First-principles data

CuI (dopant: S, doping density: 10^16.5/cm³, growth: 250 °C at anion share 0.75) was studied in VASP (PBEsol with hybrid band edges), where its decimal logarithm of the hole number density per cubic centimetre equals 18.82, its base-10 logarithm of the compensating charge per cubic centimeter equals 17.15, its log10 of the solubility limit in cm⁻³ equals 17.25 and its chemical-potential supersaturation equals -0.0391 eV. Within VASP (PBEsol), 4H-SiC, doped with 10^20 cm⁻³ Al, grown at 2000 °C with anion share 1 is found to have a decimal logarithm of the hole number density per cubic centimetre of 19.40, an acceptor ionization energy of 0.160 eV and a chemical-potential supersaturation of -0.514 eV. Within VASP (PBEsol with hybrid band edges), the 4H polytype of SiC containing 10^20.5 Al dopant atoms/cm³ after 1450 °C growth in a 10^−1 bar hydrogen ambient with anion share 1 followed by annealing at 1200 °C (remark: hydrogen from H2 or its compound with the anion, whichever gives it the lower chemical potential) is found to have a decimal logarithm of the hole number density per cubic centimetre of 17.09, a base-10 logarithm of the compensating charge per cubic centimeter of 19.61 and a chemical-potential supersaturation of 0.706 eV. Within our DFT code (r2SCAN), WSe₂ (dopant: Ta, doping density: 10^19.9/cm³, growth: 1000 °C at anion share 0.6) is found to have a decimal logarithm of the hole number density per cubic centimetre of 19.90, an acceptor ionization energy of 0.0911 eV and a chemical-potential supersaturation of -0.602 eV. Within VASP (PBEsol), 10^18.5 cm⁻³ B-doped silicon grown at a temperature of 1100 °C is found to have a decimal logarithm of the hole number density per cubic centimetre of 18.50, an acceptor ionization energy of 0.0263 eV, a base-10 logarithm of the compensating charge per cubic centimeter of 12.3 and a chemical-potential supersaturation of -0.470 eV. Within VASP (PBEsol with hybrid band edges), BAs, doped with 10^19.43 cm⁻³ Be, grown at 900 °C with anion share 0 and 10^−3 bar of hydrogen, annealed at 575 °C is found to have a decimal logarithm of the hole number density per cubic centimetre of 19.43, an acceptor ionization energy of 0.0474 eV, a base-10 logarithm of the compensating charge per cubic centimeter of 12.3 and a chemical-potential supersaturation of 0.0999 eV. CdTe with 50% ZnTe, doped with 10^20.6 cm⁻³ Li, grown at 1000 °C with anion share 1 and 10^0 bar of hydrogen, annealed at 600 °C was studied in HSE (33% exact exchange) defect energies in mass action, where its decimal logarithm of the hole number density per cubic centimetre equals 19.53, its base-10 logarithm of the compensating charge per cubic centimeter equals 19.87, its log10 of the solubility limit in cm⁻³ equals 20.84 and its chemical-potential supersaturation equals -0.0384 eV. Within VASP (PBEsol with hybrid band edges), InSe (dopant: Mg, doping density: 10^20/cm³, growth: 600 °C at anion share 0.8) is found to have a decimal logarithm of the hole number density per cubic centimetre of 14.76, an acceptor ionization energy of 0.119 eV and a chemical-potential supersaturation of 0.683 eV. GaSb (dopant: Zn, doping density: 10^18.5/cm³, growth: 700 °C at anion share 0.85) was studied in HSE (33% exact exchange) defect energies in mass action, where its decimal logarithm of the hole number density per cubic centimetre equals 18.50 and its chemical-potential supersaturation equals -0.967 eV. Within VASP (PBEsol with hybrid band edges), 10^20.2 cm⁻³ Al-doped germanium grown at a temperature of 690 °C is found to have a decimal logarithm of the hole number density per cubic centimetre of 20.20 and an acceptor ionization energy of 0.00694 eV. Within HSE (33% exact exchange) defect energies in mass action, SnO (dopant: Li, doping density: 10^19.6/cm³, growth: 680 °C at anion share 1) is found to have a decimal logarithm of the hole number density per cubic centimetre of 19.47, a base-10 logarithm of the compensating charge per cubic centimeter of 15 and a chemical-potential supersaturation of -0.0281 eV. ZnTe, doped with 10^19.7 cm⁻³ Li, grown at 1000 °C with anion share 0.2 was studied in VASP (PBEsol), where its decimal logarithm of the hole number density per cubic centimetre equals 19.43, its acceptor ionization energy equals 0.0447 eV, its base-10 logarithm of the compensating charge per cubic centimeter equals 18.9, its log10 of the solubility limit in cm⁻³ equals 21.09 and its chemical-potential supersaturation equals -0.259 eV. SnS (dopant: Na, doping density: 10^19.55/cm³, growth: 550 °C at anion share 1) was studied in VASP (PBEsol), where its decimal logarithm of the hole number density per cubic centimetre equals 19.91, its base-10 logarithm of the compensating charge per cubic centimeter equals 13.15 and its chemical-potential supersaturation equals -0.338 eV. Within HSE06 defect energies with mass action, WS2 with 5% MoS2, doped with 10^20.25 cm⁻³ Nb, grown at 900 °C with anion share 0.7 is found to have a decimal logarithm of the hole number density per cubic centimetre of 19.49 and a chemical-potential supersaturation of -0.233 eV. WS₂ (dopant: Ta, doping density: 10^20.7/cm³, growth: 900 °C at anion share 0.8) was studied in HSE06 defect energies with mass action, where its decimal logarithm of the hole number density per cubic centimetre equals 20.70 and its chemical-potential supersaturation equals 0.0647 eV. Mg-doped (10^16.5 cm⁻³) GaAs alloyed with 30% AlAs and grown at 800 °C with an anion share of 0.05 was studied in VASP (PBEsol with hybrid band edges), where its decimal logarithm of the hole number density per cubic centimetre equals 16.49, its base-10 logarithm of the compensating charge per cubic centimeter equals 12.57 and its chemical-potential supersaturation equals -0.634 eV.